At the r2SCAN meta-GGA level, CaLaMnC2 in Pnma (remark: the magnetic order is undecided) shows a maximum on-site magnetic moment of 0.88 μ_B, a magnetisation μ0M of 0.00 T, a magnitude of the spin polarization at the Fermi level of 0.00 % and an energy change from FM to the most stable non-FM ordering of -2 meV per magnetic atom.
According to r2SCAN+rVV10, In2Sb2TeZn in P3m1, No. 156 has a formation energy from the elements of -0.2 eV/atom.
According to r2SCAN meta-GGA, MoN3Y2 in Immm, No. 71 has a density of 6.44 g/cm³, a decomposition energy (negative if stable) of 149 meV atom⁻¹, a cohesive energy per atom of 6.09 eV/atom and a DOS at EF of 0.43 per eV per atom.
At the r2SCAN meta-GGA level, MgSe2V in R-3m, No. 166 shows a mean atomic volume of 20 A^3/atom.
According to r2SCAN+rVV10, Bi2IrSe5 in P-1, No. 2 has a mean atomic volume of 27 A^3/atom.
According to HSE06 hybrid DFT, CoRh2Te4 in Fd-3m, No. 227 has a calculated Eg of 0.5 eV.
At the r2SCAN meta-GGA level, wurtzite lanthanum nitride in P6_3mc, No. 186 shows a formation energy from the elements of -1.5 eV/atom. Experimentally, LaN (NaCl type, Fm-3m) has a formation enthalpy of -72 kcal/mol.
According to a learned potential, quasi-harmonic to first order, on a structure that the potential relaxed and DFT didn't, rock-salt scandium arsenide has an orientationally averaged coefficient of linear thermal expansion α at 300 K from a machine-learned interatomic potential of 9.1 10⁻⁶/K, a linear thermal expansivity α averaged over 300–1000 K with a machine-learned force field of 9.7 10⁻⁶/K, an average Grüneisen parameter at 300 K from a machine-learning potential of 1.37, a thermal pressure coefficient αK_T at 300 K (MLIP) of 2.60 MPa/K, an a-axis CTE at 300 K (MLIP) of 9.1 10⁻⁶/K and a linear thermal expansion coefficient along the b axis at 300 K from a machine-learned potential of 9.1 10⁻⁶/K.
At the derived from VASP (r2SCAN) and from the RPA on formation and cohesion (on r2SCAN's orbitals) level, CaP2Si in I-42d, No. 122 shows a discrepancy in energy of formation between the random-phase approximation and the exchange-correlation functional of 0.03 eV/atom.
According to r2SCAN meta-GGA, BaCr5Fe3 in P-3m1, No. 164 has a magnetic moment per atom of 0.0 μB/atom.
At the r2SCAN+U level, Fe2Ni3O12Y3 in Ia-3d, No. 230 shows a density of 5.32 g/cm³ and a decomposition energy (negative if stable) of 78 meV atom⁻¹.
At the r2SCAN meta-GGA level, SbTi2 in I4/mmm, No. 139 shows a density of 6.35 g/cm³, a decomposition energy (negative if stable) of -24 meV atom⁻¹, a cohesive energy per atom of 4.52 eV/atom and a DOS at EF of 0.74 per eV per atom.